Calculated properties

- Ni9Al3C (P4/mmm), P = 9 GPa: AM05 DOS within ~0.4 eV of EF 0.614 states/eV per atom
- CuNi3 (Pm-3m), P = 2 GPa: EAM (force field) (remark: without LO-TO splitting) ω_max(Γ) 317 1/cm